Calculated properties

PBEsol run on Na4Ga3Ge (space group No. 25) finished: D(E) averaged from about 0.2 eV below to about 0.2 eV above EF = 0.468 states/eV per atom
r2SCAN run on Mn3B2 (space group P4/mbm), at 6 GPa finished: magnetization M = 1.05 μB per atom
PBEsol run on Fr2PtH4 (space group I4/mmm) finished: elastic modulus C33 = 27.97 GPa, elastic modulus C44 = 6.09 GPa, isotropic Poisson ratio (VRH) = 0.344, longitudinal sound speed in the polycrystalline material = 1.780 km/s, vt (polycrystal) = 0.867 km/s, ΘD (elastic) = 100.2 K
r2SCAN run on Ni3Ag5 (space group Cmmm), no spin (remark: doubtful) finished: D(E) averaged from about 0.4 eV below to about 0.4 eV above EF = 1.193 states/eV per atom
vdW-DF-cx run on Sc2LiCu2 (space group I4/mmm) (remark: doubtful: it includes the strain energy of another functional's geometry) finished: formation energy from the elements = -0.06 eV atom⁻¹
r2SCAN run on RuAg2O2F4 (space group C2/m) finished: formation energy from the elements = -1.29 eV atom⁻¹
PBEsol run on MnIr3Al2 (space group P-3m1), spins 90° spiral finished: nearest-neighbor distance averaged over all atoms = 2.582 angstrom
HSE06+D3(BJ) run on Nb3TeI7 (space group No. 156) finished: theoretical band gap Eg = 1.20 eV
PBEsol+DMFT run on Hf2MoCo6Al3 (space group No. 123), +3.6% biaxial strain in the (001) plane finished: maximum PM-phase persistent d-shell moment = 0.624 Bohr magnetons, max. d-shell μ_inst = 1.815 Bohr magnetons, mass enhancement m*/m = 1.679
HSE06 run on InGa4P3Sb2 (space group Imm2), +1.6% uniaxial strain along [001] finished: theoretical smallest valence-to-conduction band gap at the same k-point = 0.727 eV, E(ε) − E(0) = 1.510 meV/atom, σ_uniaxial (tensile > 0) = 1.263 GPa
WC run on FeCo2NiPd (space group No. 1) (remark: doubtful: it includes the strain energy of another functional's geometry) finished: relative energy vs. the P-1 ordering with 80% heteroatomic pairs = 4.849 meV/atom
r2SCAN run on Rh4CuAl3 (space group No. 47), at 3 GPa finished: theoretical band gap Eg = 0.00 eV